Calculated properties

r2SCAN+rVV10 run on rhombohedral ordered Hg0.5Cd0.5Te0.5S0.5 in #160 (remark: may be too low, without LO-TO splitting) finished: highest phonon frequency = 265 cm-1
r²SCAN run on orthorhombic BiAlO3 in #54 finished: isochoric specific heat at 298 K = 0.328 J/(g K)
PBEsol on HSE06 bands + spin-orbit coupling run on AlSb in F-43m, holes finished: density of states mass of all valleys at 300 K = 0.61 m_e, effective density of states at 300 K = 1.2 ×10¹⁹ per cm³, modelled Seebeck coefficient at 1e18 per cm3 at 300 K = 370 μV/K, modelled highest power factor at 300 K = 25 μW/(cm K²), electronic permittivity = 10.5, static permittivity = 11.8
r2SCAN+U run on CoRhF6 in P-1 finished: highest mode slope = 4.5 cm-1/GPa, highest mode Gruneisen parameter = 0.28, least Gruneisen parameter of modes from 50 cm-1 = -0.15, bulk modulus = 36 GPa
r²SCAN run on monoclinic BaYAgO3 in #11 finished: mean phonon frequency (Ag) = 108 cm-1, mean phonon frequency (Ba) = 98 cm-1, mean phonon frequency (Y) = 180 cm-1, mean phonon frequency (O) = 365 cm-1
r²SCAN run on SrPtAs in P63/mmc finished: mean on site force constant (Sr) = 61 N/m, mean on site force constant (Pt) = 101 N/m, mean on site force constant (As) = 125 N/m
HSE06 + spin-orbit coupling run on orthorhombic MgZrN2 in #62, hole transport finished: Seebeck coefficient at 300 K (doping 1e+18 per cm³) = 440 μV/K, Seebeck coefficient at 300 K (doping 1e+19 per cm³) = 247 μV/K, Seebeck coefficient at 300 K (doping 1e+20 per cm³) = 89 μV/K, Seebeck coefficient at 300 K (doping 1e+21 per cm³) = 26 μV/K
r2SCAN + spin-orbit coupling run on tetragonal NaCuSe in #129 (remark: The undoped crystal's own electrons and holes change the coefficient by 10 μV/K or more up to 10¹⁸ per cm³ at 600 K and up to 10¹⁹ at 900 K, and the second set's often at heavier doping and lower temperature too. Those values, of which some even have their sign reversed, hang on the gap, and on giving electrons and holes the same relaxation time. r2SCAN usually makes a gap too narrow. HSE06 gives these bands a gap of 1.16 eV) finished: undoped Seebeck coefficient with scattering by density of states (300 K) = -874 μV/K, undoped Seebeck coefficient with scattering by density of states (600 K) = -423 μV/K, undoped Seebeck coefficient with scattering by density of states (900 K) = -270 μV/K
r²SCAN run on Ba3Zr2TiO9 in P-3m1, at 300 K finished: median free path (heat carriers) = 5.4 nm, median speed (heat carriers) = 3.2 km/s, median lifetime (heat carriers) = 3.1 ps
r2SCAN+U run on CdMn2O4 in I41/amd finished: isochoric specific heat at 298 K = 0.473 J/(g K)
r2SCAN+U run on trigonal LaCrIrO6 in #163 finished: rms displacement at 298 K (O, c) = 0.098 Å, rms displacement at 298 K (O, perpendicular to c) = 0.088 Å
r2SCAN and r2SCAN+rVV10 run on trigonal BaCa2Bi2 in #164 finished: static dielectric constant = 13.2